{"formula": "LaIr4Ga", "sg": "P6/mmm, no. 191", "xc": "r2SCAN", "absorption of a small sphere in water (400 to 700 nm) [μm²/μm³]": 12, "absorption of a small sphere in water (700 to 1350 nm) [μm²/μm³]": 4.2}
{"formula": "Pd2AgAu3", "sg": "Fddd, no. 70", "xc": "r2SCAN", "states at the Fermi level per eV per atom of its element (Pd 4d)": 0.36, "states at the Fermi level per eV per atom of its element (Ag 4d)": 0.044, "states at the Fermi level per eV per atom of its element (Au 5d)": 0.083}
{"formula": "MnH2P4O12", "sg": "P2_1/c, no. 14", "xc": "r2SCAN+U", "nearest neighbours (H–O) [Å]": 1.02, "nearest neighbours (P–O) [Å]": 1.47, "nearest neighbours (Mn–O) [Å]": 2.13}
{"formula": "Cs2CrBr6", "sg": "Fm-3m, no. 225", "xc": "r2SCAN+U+rVV10", "magnetic moment [μB per atom]": 0.00}
{"formula": "Mo2Ir2PtB5", "sg": "Imm2", "xc": "r2SCAN", "field gradient Vzz (Mo) [×10²¹ V/m²]": 3.74, "field gradient's asymmetry (Mo)": 0.51, "quadrupole coupling size (Mo) [MHz]": 1.99, "highest NQR line (Mo) [MHz]": 0.569}
{"formula": "Rb4PdSbCl12", "sg": "P4/mmm", "xc": "r2SCAN+rVV10", "quadrupole coupling size (Sb) [MHz]": 14.2, "highest NQR line (Sb) [MHz]": 4.27}
{"formula": "Cd2Sn2Sb3As", "sg": "C2, no. 5", "xc": "r2SCAN+rVV10", "shear modulus [GPa]": 21.1, "Young's modulus [GPa]": 55.1, "Poisson ratio": 0.31, "density [g/cm³]": 5.73, "hydrostatic bulk modulus [GPa]": 47.6, "universal anisotropy index": 0.71}
{"formula": "TaO2Cl", "sg": "Cmcm, no. 63", "xc": "r2SCAN+rVV10", "elastic constant (C44) [GPa]": 12.4, "elastic constant (C55) [GPa]": 55.0, "elastic constant (C66) [GPa]": 18.7}
{"formula": "NaFeInF6", "sg": "P4_2nm, no. 102", "xc": "r2SCAN+U shifted to the HSE06 gap", "calculated onset above band gap [eV]": 2.81, "onset of direct absorption at 10 per μm [eV]": 7.23, "direct absorption at 589 nm [per μm]": 0.00, "efficiency of an ideal solar cell 0.5 μm thick by direct absorption [%]": 0.5}
{"formula": "HfNbGe", "sg": "I4/mmm", "xc": "r2SCAN", "colour CIELAB (L*)": 79, "colour CIELAB (a*)": -2, "colour CIELAB (b*)": 4, "colour CIELAB (C*)": 5}
{"formula": "LaAgGa", "sg": "Pmma", "xc": "r2SCAN", "mean interband ε2 from 800 to 2500 nm": 27}
{"formula": "BaTaRuAs2", "sg": "I-4m2, no. 119", "xc": "r2SCAN", "absorption of a small sphere in water (400 to 700 nm) [μm²/μm³]": 13, "absorption of a small sphere in water (700 to 1350 nm) [μm²/μm³]": 6.7}
{"formula": "Rb4ICl3", "sg": "I4/mmm, no. 139", "xc": "r2SCAN+rVV10 shifted to the HSE06 gap", "onset of direct absorption at 1 per μm [eV]": 5.53, "calculated onset above band gap [eV]": 0.08, "onset of direct absorption at 10 per μm [eV]": 6.43, "direct absorption at 589 nm [per μm]": 0.00, "efficiency of an ideal solar cell 0.5 μm thick by direct absorption [%]": 0.0}
{"formula": "B19 MoIr", "xc": "r2SCAN", "electrons per atom (filled shells, Mo 4d)": 5.2, "band centre from the Fermi level (filled shells, Mo 4d) [eV]": -2.78, "electrons per atom (filled shells, Ir 5d)": 7.8, "band centre from the Fermi level (filled shells, Ir 5d) [eV]": -3.47}
{"formula": "CdInBr2F", "sg": "P21/m", "xc": "r2SCAN+rVV10", "volume [Å³ per atom]": 27.3}
{"formula": "TlCr2V3S8", "sg": "Cm, no. 8", "xc": "r2SCAN shifted to the HSE06 gap", "refractive index at 589 nm (along b)": 2.97, "refractive index at 589 nm (perpendicular to the ab plane)": 3.54, "refractive index at 589 nm (along a)": 4.23}